{"compound": "InGaZnO4 (amorphous)", "system": "Ga atom (bonded to 4 O; 3.39 Å from the defect) at interstitial H (charge -1; as a hydroxyl; nearest metals Ga at 2.6 Å, Zn at 2.6 Å, Zn at 2.7 Å, In at 3.0 Å and Ga at 3.2 Å)", "method": "HSE06 on r2SCAN geometries", "remark": "such values missed their lab check; a learned potential made the glass; it may ionize in a larger cell; metals trap two of the electrons, and in HSE06 such forms are almost never as stable as charge +1; includes a lasting rearrangement of the glass", "nuclear quadrupole coupling constant C_Q of ⁷¹Ga [MHz]": 13.9}
{"compound": "W(001)/o-Hf0.5Zr0.5O2/W(001) capacitor with an excess of 6.0 O/nm²", "system": "model's 7 O atoms bonded to two Hf and one W in the orthorhombic Hf0.5Zr0.5O2 in a stack", "method": "PBEsol on r2SCAN geometries", "remark": "atoms' shifts narrowly missed their lab check; one small model of the interface; the stack has a lower, rebuilt form; the shift's zero is unsure by a few tenths of an eV", "mean initial-state O 1s binding-energy shift (relative to the mean line 3 to 5.5 Å from the metal in the orthorhombic Hf0.5Zr0.5O2) [eV]": -0.05, "lowest initial-state O 1s binding-energy shift (relative to the mean line 3 to 5.5 Å from the metal in the orthorhombic Hf0.5Zr0.5O2) [eV]": -0.19, "highest initial-state O 1s binding-energy shift (relative to the mean line 3 to 5.5 Å from the metal in the orthorhombic Hf0.5Zr0.5O2) [eV]": 0.04}
{"compound": "C-O bond scission in adsorbed CO to give C* + O* on Co/Si-terminated CoSi(100)", "method": "optB88-vdW//rev-vdW-DF2", "remark": "not checked against measurements; the surface itself rearranges", "reaction energy for separately adsorbed reactants and products [eV]": 1.36}
{"compound": "the gas-phase dissociative ionization e⁻ + dmap → (CH3)2NCH2C(O)CH3 + H⁺ + 2 e⁻", "system": "parent molecule: 1-dimethylamino-2-propoxyl radical", "method": "PBE0-D3(BJ)//ωB97X-D3(BJ)", "remark": "not checked against measurements", "thermodynamic energy threshold E_thr at 0 K [eV]": 14.40}